{"formula": "MoNi2", "sg": "P6/mmm", "xc": "DFT-r2SCAN", "Debye temperature from elastic constants [K]": 462.4}
{"formula": "Ca2 O7 S1 Y4", "sg": "R3m", "case": "using the Ca₂In₄SO₇ cell parameters", "xc": "evGW0@r2SCAN", "calculated smallest valence-to-conduction band gap at the same k-point [eV]": 5.679}